W4SeTe7 (space group P3m1) by r²SCAN (remark: doubtful: it includes the strain energy of another functional's geometry) => energy of formation -0.15 eV/atom
NaGaSeTe (space group No. 123) by PET-OMAD-S (machine-learned potential) => energy of formation -0.33 eV/atom